[PBEsol+DMFT] MnCo3Ga2 (space group P-3m1, no. 164), +1.2% uniaxial deformation along [1-100]: maximum long-time d-shell magnetic moment in the paramagnetic phase = 3.372 μB, largest equal-time local magnetic moment of any d shell = 3.567 μB